First-principles data

[HSE06-D3(BJ)//r2SCAN+rVV10 with a ωB97M-V cluster correction] Si(001)-(2×1) with SB steps having rebonded edges and H passivation away from the reaction site, reaction SiH3Cl(g) → SiH3* + Cl* (dissociative adsorption) at the two atoms of the upper terrace's last dimer (bare Si and bare Si), slab model with a 4.73 nm² lateral cell (remark: r2SCAN+rVV10 missed its lab check on barriers): activation barrier (from the adsorbed state) = 0.18 eV, transition-state energy (relative to the separated reactants) = -0.22 eV, reverse barrier = 2.21 eV, overall barrier (largest rise from any state to a later one) = 0.18 eV
[r2SCAN+rVV10] a-SiO2 with a surface OH coverage of 4.1 per nm², reaction O-H* + B2H6 → O-BH2* + BH3* + H2 (with further changes of bonds), 1.45 nm² of surface per supercell (remark: this method missed its lab check on barriers; one patch of a glass that a learned potential made; other bonds change too; the slab has a lower form): activation barrier (from the adsorbed state) = 0.89 eV, transition-state energy (relative to the separated reactants) = 0.51 eV